First-principles data

thermal ALD of Mo on Mo(110) from MoO2(acac)2, then CH3CH(CH3)OH, doses: 10 Pa for 2 s then 100 Pa for 10 s, with 5 s purges, acac: acetylacetonate by a mean-field microkinetic model on RPBE//rev-vdW-DF2 (worse than guessing on published processes) (remark: this model missed its lab check; the model has no sink for the precursor's carbon, so any that stays limits growth; no growth of Mo, with solid C favoured; that may be false, as this functional puts deposition too far uphill) -> net areal density of Mo atoms added per cycle at 100 °C 0.00 atoms/nm², net areal density of Mo atoms added per cycle at 200 °C 0.00 atoms/nm²
thermal MoSi2 ALD (MoCl5 → SiH4) on the Si-terminated (10-11) face of hexagonal-phase MoSi2, doses: 10 Pa for 2 s then 100 Pa for 10 s, with 5 s purges by a mean-field microkinetic model on RPBE//rev-vdW-DF2 (worse than guessing on published processes) (remark: this model missed its lab check; some by-products' volatility is assumed; saturation is unsure, as dense layers rebuild the surface; no growth of MoSi2; that may be false, as this functional puts deposition too far uphill; not yet steady) -> net areal density of Mo atoms added per cycle at 100 °C -0.018 atoms/nm², net areal density of Si atoms added per cycle at 100 °C -0.037 atoms/nm²
thermal ALD cycle MoOCl4 → purge → SiH3Cl → purge for Mo3Si on the Si-terminated (110) surface of Mo3Si, doses: 10 Pa for 2 s then 100 Pa for 10 s, with 5 s purges by a mean-field microkinetic model on rev-vdW-DF2 (worse than guessing on published processes) (remark: this model missed its lab check; some by-products' volatility is assumed; saturation is unsure, as dense layers rebuild the surface; no growth of Mo3Si, with solid SiO2 favoured; that may be false, as this functional puts deposition too far uphill; the amount may depend on the film's assumed reach) -> net areal density of Mo atoms added per cycle at 100 °C 0.00 atoms/nm², net areal density of Si atoms added per cycle at 100 °C 0.00 atoms/nm², net areal density of Mo atoms added per cycle at 200 °C 0.0077 atoms/nm², net areal density of Si atoms added per cycle at 200 °C 0.015 atoms/nm²